Calculated properties

With r2SCAN meta-GGA, we obtain for BiCmV2O8 (space group I-4m2) a site moments (Cm) of 6.45 μB.